DFT results

Crystal	Space group	Theory	Density [g/cm³]	Energy above competing phases [meV/atom]	Cohesive energy [eV/atom]	States at Fermi level [per eV per atom]
Zr3Ni4Si4	Immm	DFT-r2SCAN	6.62	-19	5.84	0.19